{"compound": "Li5NbO5", "space_group": "C2/c", "system": "neutral Nb_Li center (site 1 of 3), 44-atom simulation cell", "method": "PBEsol", "remark": "doubtful: the moment doesn't fit the electron count, so bands are partly filled on this k-mesh", "total spin magnetic moment of the cell [Bohr magnetons]": 1.833, "maximum local spin moment [Bohr magnetons]": 0.651}
{"compound": "chalcopyrite SnCdP2", "space_group": "I-42d, tetragonal", "system": "substitutional rhenium impurity at the tin site, site fraction 1/10", "method": "MS1", "total spin magnetic moment of the cell [Bohr magnetons]": 1, "maximum local spin moment [Bohr magnetons]": 0.525}
{"compound": "GaSF", "system": "Ge_Ga center in a sheet, 1-in-12 replacement", "method": "BLYP", "total spin magnetic moment of the cell [Bohr magnetons]": 1, "maximum local spin moment [Bohr magnetons]": 0.242}
{"compound": "HfMoO4", "space_group": "I41/amd", "system": "neutral Mo_Hf center, 24-atom simulation cell", "method": "PBEsol", "total spin magnetic moment of the cell [Bohr magnetons]": 10, "maximum local spin moment [Bohr magnetons]": 1.402}
{"compound": "MgCN2 (magnesium cyanamide)", "space_group": "R-3m", "system": "Cr_Mg center, 1-in-16 replacement", "method": "LDA", "total spin magnetic moment of the cell [Bohr magnetons]": 4, "maximum local spin moment [Bohr magnetons]": 3.541}
{"compound": "double perovskite Ca2MnWO6", "system": "Nb_W center, 1-in-4 replacement", "method": "PBEsol", "remark": "not the ground state", "total spin magnetic moment of the cell [Bohr magnetons]": 19, "maximum local spin moment [Bohr magnetons]": 3.928}
{"compound": "anorpiment (arsenic trisulfide)", "system": "Sb_S center (site 5 of 6), 1-in-24 replacement", "method": "rVV10", "total spin magnetic moment of the cell [Bohr magnetons]": 1, "maximum local spin moment [Bohr magnetons]": 0.344}
{"compound": "MnBr2 (manganese(II) bromide)", "space_group": "P63mc", "system": "neutral V_Mn center, 24-atom simulation cell", "method": "r2SCAN+rVV10", "total spin magnetic moment of the cell [Bohr magnetons]": 32.99, "maximum local spin moment [Bohr magnetons]": 4.513}
{"compound": "Mo4S2Se5Te", "space_group": "P3m1", "system": "neutral Mo-on-Se antisite (site 3 of 5), 36-atom cell", "method": "r²SCAN", "remark": "doubtful: the moment doesn't fit the electron count, so bands are partly filled on this k-mesh", "total spin magnetic moment of the cell [Bohr magnetons]": 1.618, "maximum local spin moment [Bohr magnetons]": 1.262}
{"compound": "H6AlO4Br", "space_group": "C2/c", "system": "S_Br center, 1-in-4 replacement", "method": "r2SCAN+D3(BJ)", "total spin magnetic moment of the cell [Bohr magnetons]": 1, "maximum local spin moment [Bohr magnetons]": 0.591}
{"compound": "Sr4Hf3TiO12", "space_group": "P-1", "system": "neutral V_Sr center (8-fold site), 40-atom simulation cell", "method": "r²SCAN", "remark": "doubtful: the moment doesn't fit the electron count, so bands are partly filled on this k-mesh", "total spin magnetic moment of the cell [Bohr magnetons]": 1.778, "maximum local spin moment [Bohr magnetons]": 0.509}
{"compound": "BeLa3AlS7", "space_group": "P63", "system": "P substituting for S (site 1 of 3), 1 in 28", "method": "PBEsol", "total spin magnetic moment of the cell [Bohr magnetons]": 1, "maximum local spin moment [Bohr magnetons]": 0.272}
{"compound": "CsC2N2I3", "space_group": "Pmmn", "system": "Si_N center, 1-in-8 replacement", "method": "r²SCAN", "total spin magnetic moment of the cell [Bohr magnetons]": 1, "maximum local spin moment [Bohr magnetons]": 0.277}
{"compound": "Ti4AgCu3Al4", "space_group": "Amm2", "system": "neutral V_Al center (next to 1 Ag, 2 Al, 3 Cu and 6 Ti), 36-atom simulation cell", "method": "HSE06", "remark": "doubtful", "total spin magnetic moment of the cell [Bohr magnetons]": 18.08}
{"compound": "NiBF5", "space_group": "C2/c", "method": "HSE06", "total spin magnetic moment of the cell [Bohr magnetons]": 8, "maximum local spin moment [Bohr magnetons]": 1.800}
{"compound": "Cs5Nb2S4Br9", "space_group": "Immm", "system": "neutral V_Nb center, 40-atom simulation cell", "method": "r²SCAN", "total spin magnetic moment of the cell [Bohr magnetons]": 1, "maximum local spin moment [Bohr magnetons]": 0.343}
{"compound": "Al2O3 (alumina)", "space_group": "Pm", "system": "Cd_Al center (site 6 of 6), 1-in-12 replacement", "method": "TASK", "total spin magnetic moment of the cell [Bohr magnetons]": 0.998, "maximum local spin moment [Bohr magnetons]": 0.277}
{"compound": "MnHfAs2O8", "space_group": "I-4m2", "system": "neutral As vacancy (site 2 of 2), 36-atom cell", "method": "mTASK", "remark": "not the ground state; doubtful", "total spin magnetic moment of the cell [Bohr magnetons]": 10, "maximum local spin moment [Bohr magnetons]": 4.538}
{"compound": "CuZn2P2O8", "space_group": "P-1", "system": "Ga_Zn center, 1-in-4 replacement", "method": "r²SCAN", "total spin magnetic moment of the cell [Bohr magnetons]": 1, "maximum local spin moment [Bohr magnetons]": 0.426}
{"compound": "H6AsNO4", "space_group": "I-42d", "system": "Sn_As center, 1-in-4 replacement", "method": "AM05", "total spin magnetic moment of the cell [Bohr magnetons]": 1}
{"compound": "Rb2SiS3", "space_group": "C2/m", "system": "B_Si center, 1-in-6 replacement", "method": "r2SCAN+D3(BJ)-ATM", "total spin magnetic moment of the cell [Bohr magnetons]": 1, "maximum local spin moment [Bohr magnetons]": 0.254}
{"compound": "SiO2 (silica)", "space_group": "Ibam", "system": "Re_Si center (site 1 of 2), 1-in-12 replacement", "method": "LDA", "total spin magnetic moment of the cell [Bohr magnetons]": 1, "maximum local spin moment [Bohr magnetons]": 0.725}
{"compound": "SrMnTeO6", "space_group": "P312", "system": "neutral Kr interstitial, 27-atom cell", "method": "r2SCAN+rVV10", "total spin magnetic moment of the cell [Bohr magnetons]": 9, "maximum local spin moment [Bohr magnetons]": 2.675}
{"compound": "Ba2TiSnO6", "space_group": "Fm-3m", "system": "neutral Ti_i center, 40-atom simulation cell", "method": "r²SCAN", "total spin magnetic moment of the cell [Bohr magnetons]": 2}
{"compound": "Ba3Si2As4", "space_group": "C2/c", "system": "Pb_As center (next to 2 Si), 1-in-16 replacement", "method": "r2SCAN+rVV10", "total spin magnetic moment of the cell [Bohr magnetons]": 1, "maximum local spin moment [Bohr magnetons]": 0.218}
{"compound": "AgCu2PSe4", "space_group": "I-42m", "system": "Co_Cu center, 1-in-8 replacement", "method": "mTASK", "total spin magnetic moment of the cell [Bohr magnetons]": 2.074, "maximum local spin moment [Bohr magnetons]": 2.222}
{"compound": "MgZn2CrN4", "space_group": "Pmn21", "system": "Ga_Zn center, 1-in-8 replacement", "method": "r2SCAN+rVV10", "total spin magnetic moment of the cell [Bohr magnetons]": 1, "maximum local spin moment [Bohr magnetons]": 0.637}
{"compound": "Mg3Pb4S3Se4", "space_group": "Cm", "system": "Sb substituting for Se (site 4 of 4), 1 in 12", "method": "r2SCANh", "remark": "doubtful", "total spin magnetic moment of the cell [Bohr magnetons]": 0.500, "maximum local spin moment [Bohr magnetons]": 0.140}
{"compound": "scheelite-type yttrium orthovanadate", "space_group": "I41/a", "system": "neutral vanadium on the Y site, 24-atom simulation cell", "method": "r²SCAN", "total spin magnetic moment of the cell [Bohr magnetons]": 2}
{"compound": "BaAlBO3F2", "space_group": "P63/m", "system": "neutral Al_Ba center, 48-atom simulation cell", "method": "r²SCAN", "total spin magnetic moment of the cell [Bohr magnetons]": 1, "maximum local spin moment [Bohr magnetons]": 0.165}
{"compound": "pyrochlore indium germanate", "system": "Hg_In center, 1-in-8 replacement", "method": "r2SCAN+rVV10", "total spin magnetic moment of the cell [Bohr magnetons]": 1, "maximum local spin moment [Bohr magnetons]": 0.122}
{"compound": "CsCOF3", "space_group": "P21/c", "system": "N substituting for O, 1 in 4", "method": "HLE17", "total spin magnetic moment of the cell [Bohr magnetons]": 1.012, "maximum local spin moment [Bohr magnetons]": 0.652}